DFT results

WC gives WO3 (space group Pm-3m) (-0.8% uniaxial strain along [001]) (remark: without LO-TO splitting) a highest optical phonon frequency at Γ of 642 cm^-1.